DFT results

We ran DFT-LDA on CoAlRuCu (No. 139) (remark: doubtful: it includes the strain energy of another functional's geometry) and found that its energy of mixing from CoRu2Cu and CoAl2Cu in the P4/mmm structure is -53.86 meV/atom.